Computed values

Cs2HfBr5I (space group I4mm), -2% biaxial strain in the (110) plane | DFT (PBEsol) | average volume per atom 35.6 A^3/atom
Mn3IrRhSe8 (space group Cm), at 2 GPa | MACE-MPA-0 (machine-learned potential) (remark: not the ground state) | average volume per atom 21.3 A^3/atom
Mg<sub>3</sub>FeO<sub>4</sub> (space group Cmmm, no. 65) | DFT (PBEsol) (remark: not the ground state) | average volume per atom 9.5 A^3/atom
Y5CSe4 (space group I4/m) | MACE-MPA-0 (machine-learned potential) | average volume per atom 22.8 A^3/atom